formula & space group & system & functional & remark & formation energy ΔE$_{f}$ with the Fermi level at the center of the bandgap [eV] \\
\hline
lithium metatantalate & Pnma, #62 & titanium-for-tantalum substitution (TiTa), in the growth that favours it most & r2SCAN with HSE06 band edges & - & 0.51 \\
orthorhombic zinc germanium dinitride & Pna2$_{1}$, #33 & aluminum-for-germanium substitution (AlGe), in equilibrium with the phases into which the crystal would decompose & r2SCAN with HSE06 band edges & further charges may be stable & 1.01 \\
BaWO4 & P21/c & interstitial Ba, in the growth that favours it most & r2SCAN with HSE06 band edges & further charges may be stable & 1.70 \\
Pb3ZrTi2O9 & Pmm2 & Al on Ti's site, in the growth that favours it most & r2SCAN with HSE06 band edges & further charges may be stable & 0.17 \\
Hf3 O8 Ti1 & I$\bar{4}$2m, #121 & antisite hafnium on the titanium sublattice (HfTi), in the growth that favours it most & r2SCAN with HSE06 band edges & further charges may be stable & 0.42 \\
burpalite (Na$_{2}$CaZrSi$_{2}$O$_{7}$F$_{2}$) & - & nitrogen-for-oxygen substitution (NO), site 4e at 0.13 0.65 0.84, in the growth that favours it most & r2SCAN with HSE06 band edges & - & 1.55 \\
AgHg2GaS4 & I-42m & Mn on Ga's site, in the growth that favours it most & r2SCAN with HSE06 band edges & further charges may be stable & 0.55 \\
strontium bismuth niobium oxide & Cmc2$_{1}$, #36 & tungsten-for-niobium substitution (WNb), in the growth that favours it most & r2SCAN with HSE06 band edges & - & -0.62 \\
tritantalum pentanitride & Cmcm, #63 & tantalum self-interstitial (Ta$_{\mathrm{i}}$), in equilibrium with the phases into which the crystal would decompose & r2SCAN with HSE06 band edges & - & -1.54 \\
NbO(AsO4) & P4/n & As on Nb's site, in the growth that favours it most & r2SCAN with HSE06 band edges & further charges may be stable & 1.39 \\
Ge1 La2 Mg1 O6 & R$\bar{3}$, #148 & aluminum-for-germanium substitution (AlGe), in the growth that favours it most & r2SCAN with HSE06 band edges & - & -0.80 \\
calcium titanate-type magnesium aluminium oxide & - & nitrogen-for-oxygen substitution (NO), site 4a at 0 0 0, in the growth that favours it most & r2SCAN with HSE06 band edges & further charges may be stable & 0.88 \\
Ge1 Mg6 O8 & Fm$\bar{3}$m, #225 & germanium self-interstitial (Ge$_{\mathrm{i}}$), in the growth that favours it most & r2SCAN with HSE06 band edges & - & 1.83 \\
orthorhombic-I hafnium dioxide & - & niobium-for-hafnium substitution (NbHf), in the growth that favours it most & r2SCAN with HSE06 band edges & - & -0.47 \\
Ba2Hf3O8 & C2/m & Al on Hf's site, site 4h at 0 0.26 0.5, in the growth that favours it most & r2SCAN with HSE06 band edges & - & 0.01 \\
Mg1 O2 Zn1 & Pmc2$_{1}$, #26 & zinc self-interstitial (Zn$_{\mathrm{i}}$), in the growth that favours it most & r2SCAN with HSE06 band edges & further charges may be stable & 1.24 \\